First-principles data

With DFT-HSE06, we obtain for W2STe2Se (Cm) (remark: doubtful: it includes the strain energy of another functional's geometry) a ΔH_mix relative to W2STe3 (P3m1) and W2SSe3 (P3m1) of 8.801 meV per atom.
With DFT-HSE06, we obtain for W4S2TeSe5 (Cm) (remark: doubtful: it includes the strain energy of another functional's geometry) a ΔH_mix relative to W2STe3 (P3m1) and W2SSe3 (P3m1) of 6.706 meV per atom.
With DFT-HSE06, we obtain for W2STeSe2 (Cm, no. 8) (remark: doubtful: it includes the strain energy of another functional's geometry) a ΔH_mix relative to W2STe3 (P3m1) and W2SSe3 (P3m1) of 6.889 meV per atom.